DFT results

hydroxylated α-Al2O3(0001), with 15.3 bridging OH per nm², reaction O-H* + Ti(C5Me5)(OMe)3 → O-Ti(C5Me5)(OMe)2* + MeOH (first ligand exchange), 1.37 nm² cell
functional: r2SCAN+rVV10
saddle-point distance R(H···O) of the bond formed in the reaction: 1.02 Å
saddle-point distance R(Ti···O) of the bond formed in the reaction: 1.93 Å
TS bond length of the scissile O-H bond: 1.48 Å
TS bond length of the scissile Ti-O bond: 2.96 Å

hydroxylated monoclinic ZrO2(001), with 7.5 bridging OH per nm², reaction O-Ti(OiPr)3* + H2O → O-Ti(OH)(OiPr)2* + iPrOH (co-reactant's ligand exchange; following O-H* + Ti(OiPr)4 → O-Ti(OiPr)3* + iPrOH; the grafted Ti is bonded to two O and one OH of the surface), 1.07 nm² cell
functional: r2SCAN+rVV10
saddle-point distance R(H···O) of the bond formed in the reaction: 0.99 Å
saddle-point distance R(Ti···O) of the bond formed in the reaction: 2.45 Å
TS bond length of the scissile O-H bond: 1.68 Å
TS bond length of the scissile Ti-O bond: 2.28 Å

hydroxylated wurtzite ZnO(0001) with 5.6×10¹⁴ cm⁻² bridging OH groups, reaction OH* + NH3 → NH2* + H2O (surface group's replacement), 1.08 nm² cell
functional: r2SCAN+rVV10
remark: the polar slab has an unscreened field
TS distance between the H and O atoms that become bonded: 1.14 Å
TS distance between the Zn and N atoms that become bonded: 1.97 Å
TS bond length of the N–H bond that is cleaved: 1.40 Å
TS bond length r(Zn–O), shortest of 3 bonds broken in the reaction: 1.98 Å
TS bond length r(Zn–O), longest of 3 bonds broken in the reaction: 3.75 Å
lower bound on the magnitude of the imaginary frequency at the transition state: 193 cm⁻¹